Calculated properties

[r²SCAN+rVV10] hydroxylated β-Ga2O3(010), with 5.8 terminal OH and 5.8 bridging OH per nm², etch step *Ga + *OH + HBr(g) → *Ga-Br + H2O(g) (HBr turning OH into H2O), 1.37 nm² cell (remark: the saddle covers only a later part of the step; charges from the smooth valence density): Bader charge of the reacting O atom at the transition state = -1.32 e, Bader charge of the reacting Br atom at the transition state = -0.73 e, Bader charge of the reacting H atom at the transition state = 0.69 e
[r²SCAN+rVV10] hydroxylated (101) surface of α-cristobalite SiO2, 4.9 OH nm⁻², all single silanols, reaction O-VO(OiPr)2* → O-VO(OH)(OiPr)* + MeCH=CH2 (alkene elimination; following O-H* + VO(OiPr)3 → O-VO(OiPr)2* + iPrOH; the grafted V is bonded to one O of the surface), 1.63 nm² surface cell: Bader charge of the reacting O atom at the transition state = -0.94 e, Bader charge of the reacting H atom at the transition state = 0.26 e